DFT results

Al(C<sub>2</sub>H<sub>5</sub>)<sub>2</sub>Cl on η2-CuAl(001), Al/Cu termination, axes chosen so that b < c < a by rev-vdW-DF2 (remark: this method missed its lab check) -> chemisorption or physisorption energy (negative if bound) -1.79 eV, E<sub>form</sub> using solid Al and CH<sub>4</sub>, HCl and H<sub>2</sub> gases as references -0.07 eV
atomic Cl adsorbed on Si-terminated CoSi2(111) precovered with 6.3 I per nm², 1.12 nm² cell by optB88-vdW//rev-vdW-DF2 (remark: the same calculation in rev-vdW-DF2 missed its lab check on clean surfaces; the layer has a lower arrangement that the search missed) -> chemisorption or physisorption energy (negative if bound) -3.06 eV, change in adsorbate binding energy from the clean surface (positive = weakened, negative = strengthened) 0.10 eV